Simulation summary

## NbTi<sub>2</sub>SiC<sub>4</sub> [P3m1], (11-20) surface, 6.5 Å film
PET-OMAD-S (machine-learned potential) results
specific surface energy: 1.95 J m⁻²